{"formula": "BaFe2PAs", "sg": "I4mm, tetragonal", "case": "+1.5% uniaxial strain along [100]", "xc": "r²SCAN+rVV10", "density of states within about 0.2 eV of the Fermi level [states/eV per atom]": 0.544, "energy relative to the unstrained cell [meV/atom]": 1.855, "uniaxial stress, positive in tension [GPa]": 2.200}
{"formula": "AlPd2", "sg": "I4/mmm, tetragonal", "xc": "HISS", "density of states within about 0.2 eV of the Fermi level [states/eV per atom]": 0.283, "mean Fermi velocity [10⁵ m/s]": 8.989}
{"formula": "Fe2TaGe", "sg": "Fm-3m, cubic", "xc": "PBEsol", "density of states within about 0.2 eV of the Fermi level [states/eV per atom]": 0.675, "mean Fermi velocity [10⁵ m/s]": 1.540, "spin polarisation near the Fermi level [%]": 98.12, "largest spin moment on one atom [μB]": 0.590}
{"formula": "ZrTiZn", "sg": "P4/nmm, tetragonal", "case": "on the lattice of ZrTiCu", "xc": "LDA", "density of states within about 0.2 eV of the Fermi level [states/eV per atom]": 1.123}
{"formula": "Fe4Ir", "sg": "I4/m, tetragonal", "case": "+2% uniaxial strain along [110]", "xc": "r2SCAN", "density of states within about 0.2 eV of the Fermi level [states/eV per atom]": 0.491, "spin polarisation near the Fermi level [%]": -18.88, "largest spin moment on one atom [μB]": 2.956, "energy relative to the unstrained cell [meV/atom]": 2.529, "uniaxial stress, positive in tension [GPa]": 3.206}
{"formula": "ordered Ge0.25Si0.75", "sg": "R-3, rhombohedral", "xc": "r2SCAN", "density of states within about 0.2 eV of the Fermi level [states/eV per atom]": 0.069}
{"formula": "Mo3Rh2Pt", "sg": "P4/mmm, tetragonal", "xc": "r2SCAN", "density of states within about 0.2 eV of the Fermi level [states/eV per atom]": 0.564, "Drude plasma energy (mean over directions) [eV]": 6.200, "Drude plasma energy (in the basal plane) [eV]": 6.708, "resistivity times mean free path, ρλ (mean over directions) [10⁻¹⁶ Ω m²]": 9.287, "resistivity times mean free path, ρλ (in the basal plane) [10⁻¹⁶ Ω m²]": 7.793, "resistivity times mean free path, ρλ (along c) [10⁻¹⁶ Ω m²]": 15.06}
{"formula": "ordered CaAuP0.5Sb0.5", "sg": "P3m1, trigonal", "case": "at 1 GPa", "xc": "PBEsol", "density of states within about 0.2 eV of the Fermi level [states/eV per atom]": 0.099}